Relaxed structures from a DFT study of a Ga dangling bond (backed by three N) near the interface of SiO2 on the polar faces of Al0.25Ga0.75N

They can include metastable forms and reference structures, such as a clean host or a free molecule. Learned potentials proposed many of the starting structures, and made any amorphous part.

A reaction's end (Al20FGa59H7N75O73Si33), relaxed in r2SCAN:
268
Lattice="11.4786 0 0 -0.4415 11.4701 0 0.8757 -0.6175 24.9292" pbc="T T T"
N 2.288 8.846 0.439
N 8.485 7.183 0.492
N 4.614 11.068 0.581
N 9.392 4.162 0.683
N 6.232 4.899 0.743
N 3.285 5.723 0.715
N 0.149 6.452 0.699
N 5.414 7.937 0.681
N 1.023 3.399 0.843
N 10.744 9.569 0.84
N 7.775 10.328 0.838
N 1.868 0.42 0.861
N 10.364 1.138 0.928
N 7.214 1.909 0.865
N 4.123 2.703 0.949
Ga 10.283 7.718 1.23
Ga 4.085 9.304 1.21
Ga 6.782 0.089 1.346
Ga 3.734 0.854 1.304
Ga 11.144 4.705 1.335
Ga 8.02 5.412 1.254
Ga 1.91 7.038 1.26
Ga 7.209 8.52 1.306
Al 1.042 10.072 1.277
Ga 9.002 2.397 1.404
Ga 2.775 3.98 1.421
Al 5.01 6.179 1.371
Al 9.475 10.86 1.433
Al 0.584 1.662 1.456
Ga 5.899 3.176 1.498
N 8.023 5.457 3.244
N 1.962 7.02 3.249
N 10.264 7.729 3.209
N 4.098 9.234 3.213
N 1.091 9.992 3.194
N 6.765 0.096 3.298
N 3.716 0.863 3.28
N 0.617 1.653 3.319
N 8.963 2.412 3.348
N 11.16 4.696 3.281
N 4.997 6.226 3.271
N 7.149 8.491 3.256
N 9.435 10.802 3.307
N 5.898 3.214 3.411
N 2.797 4.005 3.354
Ga 1.94 0.336 3.873
Ga 10.315 1.131 3.926
Ga 4.109 2.663 3.945
Ga 1.024 3.444 3.946
Ga 9.381 4.217 3.921
Al 6.305 4.985 3.922
Al 3.253 5.755 3.901
Ga 0.153 6.489 3.868
Ga 8.505 7.23 3.891
Al 5.412 7.994 3.862
Al 2.373 8.769 3.872
Ga 10.773 9.508 3.86
Ga 7.651 10.282 3.911
Ga 4.562 11.029 3.913
Ga 7.198 1.881 3.965
N 1.928 0.347 5.82
N 6.306 4.983 5.819
N 3.223 5.763 5.799
N 0.173 6.458 5.843
N 8.513 7.253 5.85
N 5.401 8.031 5.775
N 2.395 8.748 5.795
N 10.765 9.518 5.811
N 10.309 1.12 5.862
N 7.179 1.848 5.901
N 4.099 2.661 5.886
N 0.988 3.453 5.878
N 9.429 4.221 5.869
N 7.613 10.317 5.871
N 4.588 11.018 5.881
Al 11.172 4.702 6.448
Al 1.921 6.991 6.404
Al 4.129 9.262 6.447
Ga 1.052 10.035 6.447
Ga 9.422 10.788 6.441
Al 6.754 0.096 6.478
Ga 3.688 0.852 6.477
Ga 0.609 1.63 6.468
Ga 8.969 2.404 6.452
Ga 5.882 3.194 6.49
Ga 2.772 3.977 6.47
Ga 8.063 5.466 6.508
Ga 4.987 6.254 6.516
Ga 10.296 7.748 6.457
Ga 7.159 8.514 6.487
N 11.171 4.669 8.332
N 1.923 6.968 8.287
N 6.755 0.113 8.374
N 3.66 0.897 8.436
N 0.641 1.58 8.413
N 8.967 2.39 8.373
N 5.85 3.231 8.447
N 2.801 3.943 8.409
N 10.269 7.772 8.42
N 4.169 9.238 8.355
N 1.061 10.094 8.413
N 9.432 10.774 8.384
N 8.013 5.443 8.464
N 5.03 6.253 8.515
N 7.118 8.487 8.457
Ga 0.151 6.46 8.921
Ga 2.373 8.741 8.935
Al 1.946 0.365 9.04
Ga 10.302 1.112 8.969
Ga 7.196 1.916 9.023
Al 4.1 2.691 8.955
Ga 1.026 3.396 9.033
Ga 9.403 4.172 9.013
Ga 10.781 9.554 9.045
Ga 7.649 10.288 8.995
Ga 4.552 11.045 9.012
Al 6.292 4.956 9.137
Ga 3.225 5.724 9.101
Ga 8.483 7.235 9.065
Al 5.404 8.015 9.15
N 4.071 2.732 10.8
N 0.151 6.47 10.833
N 2.378 8.688 10.83
N 10.298 1.113 10.877
N 9.408 4.1 10.927
N 7.692 10.291 10.915
N 1.971 0.373 10.989
N 7.252 1.919 10.973
N 0.981 3.308 10.978
N 8.508 7.233 11.038
N 4.536 11.036 10.999
N 6.293 4.936 11.096
N 3.145 5.759 11.076
N 5.348 8.087 11.148
N 10.826 9.56 11.111
Ga 10.32 7.715 11.421
Ga 6.785 0.122 11.514
Ga 3.778 0.988 11.465
Ga 11.178 4.661 11.497
Al 1.813 7.017 11.528
Ga 9.424 10.837 11.542
Al 0.551 1.539 11.553
Al 9.014 2.363 11.556
Ga 5.812 3.085 11.597
Al 3.942 9.345 11.644
Ga 1.224 10.02 11.592
Ga 2.73 3.914 11.677
Ga 8.128 5.382 11.671
Ga 7.197 8.554 11.686
Ga 4.939 6.219 11.811
O 5.144 2.027 13.067
F 1.314 7.518 13.068
O 2.759 9.8 13.097
O 11.726 0.963 13.174
H 2.75 3.737 13.193
O 11.323 5.133 13.232
O 6.946 -0.109 13.278
O 9.319 2.141 13.252
O 8.654 5.29 13.395
H 10.665 7.908 13.401
H 9.927 8.112 13.356
O 7.633 8.909 13.445
O 5.032 6.047 13.635
O 9.107 11.051 13.743
Si 10.318 1.1 13.962
Si 7.528 10.405 14.042
Si 10.051 5.217 14.193
Si 5.268 2.33 14.67
O 3.491 7.806 14.73
Si 3.051 9.34 14.685
O 6.433 3.48 14.806
O 4.357 10.233 14.944
Si 4.225 6.391 14.991
O 3.787 2.764 15.163
O 10.159 3.995 15.234
O 10.105 6.547 15.167
O 3.042 5.292 15.253
O 10.672 1.474 15.493
O 5.73 1.106 15.613
O 6.943 10.472 15.557
O 1.192 3.287 15.665
Si 2.732 3.802 15.817
O 1.877 9.557 15.786
Si 5.42 10.992 15.88
Si 11.115 2.97 16.009
O 7.81 5.578 15.953
Si 7.176 4.067 16.126
Si 8.992 6.671 16.322
O 5.147 6.545 16.358
O 8.668 8.268 16.533
O 10.927 9.68 16.659
O 8.193 2.987 16.773
Si 0.987 9.415 17.149
O 5.997 4.244 17.231
O 3.008 3.823 17.389
Si 9.487 9.403 17.375
O 4.974 10.615 17.379
O 10.691 3.072 17.581
Si 5.651 5.754 17.709
O 8.609 10.743 17.661
O 9.535 6.201 17.775
O 1.087 7.96 17.91
Si 9.141 2.965 18.1
O 1.468 10.559 18.219
O 6.979 6.281 18.533
Si 3.162 4.64 18.751
O 4.429 5.657 18.753
Si 5.418 -0.412 18.932
O 8.976 1.59 18.912
O 9.896 8.912 18.868
Si 8.509 0.056 19.001
O 1.859 5.574 18.965
Si 8.494 5.785 18.952
O 4.507 0.922 19.118
O 8.657 4.173 19.084
O 6.934 0.008 19.23
Si 1.413 7.096 19.272
Si 1.713 -0.349 19.744
O 3.406 3.461 19.816
O 4.493 9.762 19.802
O 2.111 1.205 19.945
O 2.641 7.85 20
Si 3.594 1.881 20.076
Si 9.99 9.845 20.202
O 11.218 10.883 20.165
O 8.957 6.503 20.318
O 11.623 6.904 20.287
O 8.686 10.777 20.302
Si 3.301 9.14 20.716
O 2.178 10.302 20.801
Si 10.239 7.137 21.082
O 10.104 8.73 21.346
O 4.337 1.909 21.507
O 5.783 -0.248 22.082
O 3.652 8.683 22.243
Si 5.246 1.168 22.594
O 10.139 6.471 22.592
O 5.347 4.186 23.231
O 1.558 7.32 23.228
O 6.157 8.643 23.151
O 11.486 4.269 23.284
O 2.75 4.713 23.335
O 6.447 1.94 23.37
O 10.188 1.918 23.38
O 8.78 4.113 23.374
O 7.406 6.261 23.391
O 1.544 0.89 23.49
O 4.684 6.613 23.53
Si 2.696 8.393 23.542
Ga 6.014 10.38 23.521
O 8.201 -0.555 23.563
O 8.739 8.336 23.559
O 10.336 10.358 23.616
O 4.126 0.66 23.734
Ga 7.018 3.722 23.724
Ga 1.185 5.58 23.672
Si 8.963 6.751 23.679
O 1.994 9.873 23.662
Si 10.205 3.464 23.793
Si 4.202 5.082 23.841
Si 6.153 7.242 23.831
Ga 11.278 0.601 23.876
Si 2.711 -0.046 24.028
Si 8.862 9.864 23.994
H 1.926 2.77 24.747
H 11.564 9.045 24.748
H 8.052 1.264 24.769
H 5.093 2.129 24.865

A reaction's end (Al20FGa59H7N75O73Si33), relaxed in r2SCAN:
268
Lattice="11.4786 0 0 -0.4415 11.4701 0 0.8757 -0.6175 24.9292" pbc="T T T"
N 2.282 8.842 0.437
N 8.48 7.178 0.482
N 4.606 11.062 0.58
N 9.386 4.157 0.679
N 6.226 4.894 0.741
N 3.279 5.718 0.711
N 0.143 6.447 0.696
N 5.408 7.931 0.676
N 1.016 3.394 0.841
N 10.737 9.565 0.837
N 7.767 10.323 0.835
N 1.86 0.415 0.859
N 10.356 1.135 0.926
N 7.207 1.904 0.864
N 4.116 2.697 0.95
Ga 8.014 5.409 1.249
Ga 10.276 7.713 1.225
Ga 4.079 9.299 1.208
Ga 6.775 0.084 1.345
Ga 3.726 0.848 1.304
Ga 11.138 4.7 1.332
Ga 1.904 7.033 1.257
Ga 7.203 8.514 1.3
Al 1.034 10.066 1.275
Ga 8.995 2.393 1.401
Ga 2.768 3.975 1.418
Al 5.004 6.175 1.369
Al 9.468 10.855 1.43
Al 0.576 1.657 1.454
Ga 5.892 3.171 1.498
N 8.014 5.451 3.239
N 1.954 7.014 3.245
N 10.255 7.722 3.205
N 4.09 9.227 3.21
N 1.082 9.985 3.191
N 6.755 0.089 3.296
N 3.707 0.856 3.279
N 0.609 1.645 3.317
N 8.954 2.406 3.344
N 11.151 4.689 3.278
N 4.989 6.22 3.268
N 7.141 8.484 3.251
N 9.426 10.795 3.304
N 5.888 3.208 3.41
N 2.789 3.998 3.351
Ga 1.931 0.328 3.873
Ga 10.306 1.126 3.922
Ga 4.099 2.655 3.944
Ga 1.016 3.436 3.943
Ga 9.371 4.211 3.917
Al 6.297 4.979 3.92
Al 3.245 5.747 3.897
Ga 0.145 6.482 3.863
Ga 8.496 7.223 3.887
Al 5.404 7.988 3.861
Al 2.365 8.762 3.868
Ga 10.764 9.502 3.857
Ga 7.641 10.274 3.908
Ga 4.552 11.022 3.912
Ga 7.188 1.875 3.962
N 1.916 0.336 5.819
N 6.297 4.975 5.818
N 3.215 5.754 5.794
N 0.164 6.448 5.837
N 8.502 7.245 5.844
N 5.393 8.024 5.775
N 2.387 8.741 5.788
N 10.754 9.509 5.808
N 10.298 1.114 5.857
N 7.166 1.84 5.898
N 4.087 2.652 5.887
N 0.979 3.441 5.874
N 9.416 4.214 5.865
N 7.599 10.308 5.866
N 4.575 11.01 5.88
Ga 8.957 2.396 6.447
Al 11.161 4.69 6.438
Al 1.913 6.985 6.395
Ga 10.284 7.737 6.45
Al 4.118 9.254 6.447
Ga 1.043 10.022 6.447
Ga 9.408 10.782 6.433
Al 6.742 0.088 6.475
Ga 3.675 0.843 6.479
Ga 0.597 1.619 6.467
Ga 5.87 3.186 6.488
Ga 2.761 3.97 6.468
Ga 8.052 5.462 6.507
Ga 4.977 6.247 6.514
Ga 7.151 8.505 6.488
N 11.158 4.65 8.319
N 1.917 6.963 8.273
N 6.739 0.106 8.37
N 3.641 0.885 8.441
N 0.628 1.565 8.414
N 8.951 2.381 8.368
N 5.835 3.223 8.445
N 2.788 3.938 8.408
N 10.261 7.756 8.411
N 4.158 9.228 8.356
N 1.048 10.074 8.413
N 9.41 10.771 8.371
N 8 5.44 8.467
N 5.019 6.247 8.511
N 7.116 8.475 8.461
Ga 0.152 6.443 8.894
Ga 2.364 8.724 8.946
Al 1.926 0.341 9.045
Ga 10.285 1.104 8.967
Ga 7.181 1.907 9.021
Al 4.084 2.682 8.951
Ga 1.014 3.383 9.026
Ga 9.387 4.163 8.999
Ga 10.754 9.547 9.025
Ga 7.631 10.282 8.995
Ga 4.539 11.035 9.011
Al 6.275 4.95 9.134
Ga 3.211 5.725 9.102
Ga 8.485 7.228 9.079
Al 5.398 8.007 9.151
N 4.05 2.716 10.798
N 0.154 6.428 10.795
N 2.377 8.669 10.847
N 10.278 1.112 10.876
N 9.384 4.094 10.912
N 7.663 10.289 10.913
N 1.94 0.331 10.999
N 7.233 1.912 10.97
N 0.967 3.295 10.977
N 4.519 11.028 10.998
N 6.271 4.932 11.092
N 3.121 5.774 11.067
N 8.532 7.228 11.073
N 5.35 8.082 11.145
N 10.767 9.568 11.057
Ga 3.74 0.965 11.442
Ga 10.371 7.715 11.413
Ga 6.762 0.118 11.52
Ga 11.151 4.643 11.459
Ga 9.391 10.836 11.53
Al 0.536 1.523 11.55
Al 8.993 2.362 11.551
Ga 5.793 3.077 11.595
Al 1.748 7.032 11.575
Ga 1.16 9.952 11.608
Ga 2.722 3.915 11.659
Ga 8.108 5.376 11.665
Ga 7.201 8.549 11.7
Al 3.94 9.338 11.652
Ga 4.921 6.223 11.799
F 0.676 8.057 12.755
O 5.138 2.038 13.07
O 2.819 9.746 13.127
O 11.721 0.989 13.182
O 9.311 2.17 13.247
H 2.741 3.753 13.181
O 11.25 5.22 13.185
O 6.937 -0.099 13.285
H 2.173 6.269 13.337
O 8.582 5.199 13.396
H 1.451 6.022 13.351
O 7.608 8.921 13.455
O 5.005 6.098 13.638
O 9.102 11.074 13.727
Si 10.306 1.123 13.955
Si 7.531 10.419 14.04
Si 9.986 5.262 14.172
Si 5.263 2.317 14.673
Si 3.074 9.322 14.719
O 6.41 3.482 14.822
O 3.355 7.742 14.764
Si 4.227 6.396 15.018
O 4.439 10.108 15
O 10.013 6.646 15.063
O 3.778 2.724 15.185
O 10.196 4.083 15.245
O 3.094 5.254 15.307
O 10.647 1.524 15.484
O 5.71 1.074 15.593
O 6.988 10.505 15.569
O 1.199 3.299 15.671
O 1.901 9.611 15.806
Si 2.747 3.768 15.854
O 7.785 5.62 15.934
Si 5.454 10.974 15.899
Si 11.113 3.01 16.005
Si 7.165 4.101 16.118
Si 8.959 6.737 16.28
O 5.155 6.602 16.365
O 8.653 8.328 16.541
O 10.935 9.719 16.668
O 8.199 3.034 16.761
O 5.992 4.284 17.228
Si 0.995 9.452 17.158
O 3.004 3.788 17.43
Si 9.491 9.45 17.381
O 5.015 10.638 17.407
O 10.693 3.104 17.577
Si 5.656 5.793 17.712
O 9.531 6.242 17.718
O 8.62 10.793 17.679
O 1.096 7.989 17.905
Si 9.143 3.006 18.093
O 1.476 10.587 18.236
O 6.985 6.325 18.522
O 4.428 5.68 18.745
Si 3.167 4.654 18.765
O 8.969 1.64 18.917
Si 8.508 5.834 18.918
O 9.902 8.953 18.872
Si 5.436 -0.383 18.957
Si 8.52 0.1 19.021
O 1.868 5.598 18.956
O 4.517 0.949 19.131
O 8.667 4.224 19.065
O 6.947 0.045 19.268
Si 1.423 7.122 19.267
Si 1.725 -0.319 19.759
O 4.506 9.785 19.815
O 3.424 3.495 19.851
O 2.121 1.237 19.955
O 2.649 7.88 19.994
Si 3.605 1.908 20.091
Si 10.001 9.879 20.212
O 11.234 10.911 20.185
O 8.973 6.55 20.282
O 11.633 6.93 20.282
O 8.707 10.823 20.318
Si 3.31 9.163 20.723
O 2.195 10.332 20.814
Si 10.246 7.163 21.073
O 10.115 8.755 21.348
O 4.342 1.921 21.523
O 5.782 -0.246 22.085
O 3.652 8.691 22.248
Si 5.245 1.167 22.604
O 10.13 6.477 22.572
O 6.154 8.639 23.147
O 5.345 4.185 23.227
O 1.558 7.314 23.221
O 11.477 4.273 23.279
O 2.746 4.706 23.331
O 6.445 1.938 23.383
O 10.185 1.918 23.374
O 8.775 4.114 23.371
O 7.4 6.26 23.383
O 1.539 0.887 23.488
O 4.677 6.609 23.525
Si 2.692 8.39 23.541
Ga 6.009 10.374 23.522
O 8.194 -0.558 23.561
O 8.736 8.335 23.552
O 10.33 10.357 23.618
O 4.122 0.652 23.736
Ga 7.015 3.722 23.725
Ga 1.182 5.576 23.669
Si 8.958 6.749 23.668
O 1.983 9.868 23.663
Si 10.2 3.463 23.789
Si 4.197 5.077 23.837
Si 6.147 7.237 23.826
Ga 11.273 0.6 23.875
Si 2.704 -0.052 24.028
Si 8.856 9.861 23.992
H 1.92 2.763 24.744
H 11.557 9.042 24.745
H 8.041 1.26 24.768
H 5.089 2.124 24.866

A reaction's end (Al20FGa59H7N75O73Si33), relaxed in HSE06:
268
Lattice="11.4786 0 0 -0.4415 11.4701 0 0.8757 -0.6175 24.9292" pbc="T T T"
N 8.473 7.183 0.49
N 2.278 8.841 0.451
N 4.597 11.061 0.591
N 9.377 4.161 0.685
N 6.216 4.896 0.748
N 3.271 5.719 0.719
N 0.138 6.448 0.703
N 5.4 7.932 0.688
N 10.731 9.564 0.843
N 7.756 10.319 0.844
N 1.851 0.413 0.874
N 10.345 1.14 0.932
N 7.195 1.906 0.87
N 1.008 3.397 0.851
N 4.104 2.699 0.963
Ga 8.004 5.412 1.246
Ga 10.269 7.714 1.229
Ga 4.069 9.298 1.215
Ga 6.766 0.086 1.345
Ga 3.717 0.85 1.309
Ga 11.128 4.702 1.334
Ga 1.897 7.034 1.263
Ga 7.194 8.511 1.303
Al 1.026 10.065 1.28
Ga 8.982 2.397 1.4
Ga 2.759 3.979 1.427
Al 4.993 6.175 1.374
Al 9.46 10.858 1.425
Al 0.565 1.658 1.456
Ga 5.881 3.173 1.5
N 8.001 5.454 3.234
N 1.942 7.018 3.249
N 10.243 7.724 3.207
N 7.125 8.487 3.248
N 4.074 9.23 3.214
N 1.07 9.986 3.197
N 6.738 0.094 3.294
N 3.694 0.859 3.282
N 0.596 1.651 3.318
N 8.939 2.413 3.341
N 11.138 4.697 3.279
N 4.973 6.223 3.274
N 9.411 10.8 3.299
N 5.875 3.212 3.409
N 2.775 4.006 3.36
Ga 10.749 9.506 3.847
Ga 1.917 0.332 3.866
Ga 10.29 1.132 3.908
Ga 4.088 2.66 3.938
Ga 0.998 3.445 3.938
Ga 9.359 4.217 3.912
Al 6.285 4.981 3.912
Al 3.229 5.757 3.905
Ga 0.135 6.487 3.865
Ga 8.478 7.226 3.878
Al 5.388 7.993 3.857
Al 2.351 8.762 3.873
Ga 7.624 10.279 3.895
Ga 4.538 11.023 3.909
Ga 7.175 1.879 3.956
N 1.897 0.344 5.812
N 10.278 1.125 5.841
N 6.283 4.978 5.807
N 3.194 5.765 5.809
N 0.153 6.459 5.84
N 8.479 7.249 5.827
N 5.371 8.031 5.768
N 2.365 8.744 5.798
N 10.733 9.518 5.795
N 7.577 10.315 5.848
N 7.15 1.848 5.889
N 4.073 2.655 5.878
N 0.959 3.453 5.868
N 9.404 4.224 5.857
N 4.553 11.012 5.875
Ga 0.575 1.63 6.447
Ga 8.94 2.407 6.435
Ga 2.745 3.967 6.446
Al 11.145 4.705 6.436
Al 1.893 6.994 6.418
Ga 10.259 7.743 6.426
Al 4.098 9.257 6.442
Ga 1.017 10.032 6.433
Ga 9.383 10.794 6.407
Al 6.722 0.095 6.458
Ga 3.657 0.847 6.466
Ga 5.854 3.192 6.477
Ga 8.037 5.467 6.496
Ga 4.972 6.253 6.493
Ga 7.132 8.514 6.469
N 6.711 0.117 8.348
N 11.142 4.679 8.32
N 1.894 6.981 8.329
N 9.374 10.789 8.335
N 3.619 0.889 8.424
N 0.6 1.589 8.391
N 8.93 2.398 8.353
N 5.817 3.23 8.432
N 2.773 3.929 8.383
N 7.986 5.441 8.447
N 10.22 7.761 8.368
N 7.086 8.486 8.431
N 4.125 9.231 8.358
N 1.012 10.09 8.399
N 5.019 6.249 8.487
Ga 10.259 1.113 8.937
Al 4.072 2.68 8.936
Ga 0.079 6.476 8.907
Ga 2.334 8.78 8.944
Al 1.894 0.367 9.005
Ga 7.163 1.913 9.002
Ga 0.993 3.404 9.007
Ga 9.372 4.174 8.996
Ga 3.236 5.694 9.028
Ga 10.695 9.543 8.989
Ga 7.601 10.291 8.962
Ga 4.52 11.042 8.997
Al 6.276 4.95 9.126
Ga 8.454 7.236 9.061
Al 5.381 8.011 9.135
N 10.253 1.131 10.84
N 4.038 2.708 10.783
N 11.591 6.514 10.836
N 7.216 1.917 10.946
N 0.955 3.335 10.949
N 9.395 4.116 10.909
N 2.294 8.73 10.912
N 10.691 9.57 10.946
N 7.623 10.301 10.873
N 1.903 0.37 10.957
N 3.161 5.736 11.016
N 8.469 7.229 11.009
N 4.491 11.027 10.971
N 6.274 4.925 11.086
N 5.316 8.077 11.113
Al 1.836 6.974 11.183
Ga 3.715 0.955 11.397
Ga 6.735 0.124 11.502
Al 0.5 1.573 11.504
Al 8.977 2.378 11.522
Ga 11.157 4.687 11.495
Ga 1.002 10.045 11.494
Ga 9.352 10.852 11.477
Ga 5.783 3.075 11.585
Ga 2.708 3.894 11.649
Ga 10.248 7.746 11.588
Ga 8.115 5.398 11.66
Ga 7.174 8.555 11.653
Al 3.944 9.341 11.696
Ga 4.944 6.225 11.788
O 11.704 1.074 13.138
O 5.151 2.05 13.06
O 9.263 2.165 13.218
H 2.76 3.768 13.171
O 11.374 5.22 13.212
H 10.444 7.913 13.168
O 3.123 9.666 13.236
O 6.906 -0.142 13.259
O 8.703 5.285 13.366
H 11.228 8.847 13.361
O 7.608 8.918 13.403
F 0.457 9.567 13.397
O 5.004 6.085 13.612
O 9.104 11.078 13.614
Si 10.286 1.136 13.902
Si 7.547 10.412 13.986
Si 10.092 5.258 14.175
Si 5.279 2.249 14.672
O 3.284 7.611 14.836
Si 3.21 9.212 14.804
O 6.434 3.401 14.866
Si 4.208 6.3 14.998
O 3.798 2.629 15.209
O 10.238 4.017 15.192
O 3.101 5.132 15.225
O 10.11 6.575 15.157
O 4.613 9.836 15.241
O 10.619 1.472 15.446
O 5.689 0.952 15.528
O 7.113 10.532 15.541
O 1.22 3.183 15.669
Si 2.755 3.682 15.841
O 2.001 9.574 15.849
Si 5.569 10.904 15.949
Si 11.125 2.942 15.978
O 7.838 5.548 15.952
Si 7.204 4.035 16.145
O 5.166 6.473 16.334
Si 9.01 6.663 16.323
O 8.713 8.26 16.582
O 10.986 9.672 16.688
O 8.238 2.969 16.779
Si 1.056 9.417 17.168
O 6.046 4.213 17.265
O 3.005 3.784 17.413
Si 9.543 9.395 17.412
O 5.239 10.685 17.496
O 10.722 3.054 17.553
Si 5.687 5.727 17.704
O 8.64 10.713 17.741
O 9.562 6.171 17.763
O 1.144 7.964 17.937
Si 9.187 2.95 18.103
O 1.518 10.564 18.238
O 7.013 6.264 18.526
O 4.459 5.643 18.736
Si 3.195 4.626 18.755
O 9.045 1.583 18.927
Si 8.528 5.767 18.945
O 9.977 8.912 18.9
Si 5.541 -0.396 19.045
O 1.908 5.574 18.986
Si 8.585 0.053 19.082
O 8.7 4.157 19.085
O 4.591 0.914 19.193
Si 1.459 7.094 19.293
O 7.031 0.033 19.439
Si 1.785 -0.343 19.756
O 3.471 3.462 19.826
O 4.573 9.745 19.843
O 2.166 1.216 19.938
O 2.679 7.859 20.026
Si 3.645 1.886 20.1
Si 10.08 9.835 20.236
O 11.31 10.863 20.214
O 8.998 6.496 20.301
O 11.666 6.882 20.303
O 8.802 10.79 20.366
Si 3.358 9.141 20.737
O 2.269 10.33 20.807
Si 10.273 7.119 21.082
O 10.169 8.708 21.368
O 4.333 1.929 21.554
O 5.767 -0.237 22.12
O 3.663 8.683 22.274
Si 5.232 1.174 22.632
O 10.129 6.459 22.592
O 5.348 4.207 23.23
O 1.566 7.312 23.243
O 6.159 8.637 23.169
O 11.476 4.271 23.296
O 2.749 4.709 23.344
O 6.425 1.949 23.412
O 10.184 1.924 23.384
O 8.77 4.112 23.386
O 7.4 6.263 23.399
O 1.532 0.88 23.514
O 4.674 6.616 23.547
Ga 6.004 10.37 23.537
O 8.186 -0.561 23.584
O 8.737 8.335 23.556
Si 2.695 8.387 23.558
O 10.32 10.357 23.647
Ga 7.009 3.729 23.73
Ga 1.185 5.574 23.677
Si 8.957 6.751 23.676
O 1.991 9.866 23.679
O 4.11 0.659 23.763
Si 10.196 3.467 23.798
Si 4.197 5.084 23.846
Si 6.147 7.236 23.841
Ga 11.263 0.601 23.88
Si 2.698 -0.055 24.046
Si 8.847 9.857 24.005
H 8.028 1.261 24.776
H 1.913 2.76 24.757
H 11.554 9.046 24.753
H 5.077 2.124 24.881
